Q: What does DFT-PBEsol give for polar orthorhombic (Pca21) ZrO2 with Ga on 6.25% of the cation sites and compensating vacancies on 1.56% of the O sites ((111) film at 0% biaxial strain, one quasi-random Zr30Ga2O63 cell, lowest unconstrained path found for polarization reversal in 32 formula units) (remark: not checked against measurements)?
A: The switching barrier is 23.8 meV per formula unit.